Calculated properties

Task: estimate the r2SCAN+D4 result for BaSr2O3 in Immm (Imm2 order).
Answer: cell volume per atom 18.4 Å^3/atom

Q: What does HSE give for V2PdLi in P4/mmm?
A: The calculated band gap is 0.00 eV.

Q: What does PET-OMat-S (machine-learned potential) give for tetragonal V4Mo3 in I4/mmm, No. 139?
A: The enthalpy of formation is -0.09 eV per atom.

Q: What does r2SCAN+D3(BJ)+SOC give for C5H5Cl3Ti in P21/m (at 1.5 GPa)?
A: The calculated E_g (direct) is 2.756 eV.

Task: estimate the GGA-PBEsol result for orthorhombic Ti5Hf in Amm2, No. 38.
Answer: enthalpy of formation 0.02 eV per atom

Q: What does GGA-PBEsol give for MgCdHg4Se2Te4 in C2 (remark: doubtful: it relaxed to a cell whose proportions differ from the given one's by over 8%)?
A: The directionally averaged hole effective mass (harmonic mean) is 0.511 m_0.

Task: estimate the GGA-PBEsol result for RuFe2ZnC in P4/mmm (at 15 GPa).
Answer: ΔV/V_0 -5.844 %

Q: What does vdW-DF-cx give for In2TeSe in P-3m1 (remark: doubtful: the gap is so narrow that the bands may be crossed or inverted)?
A: The calculated E_g (direct) is 0.103 eV.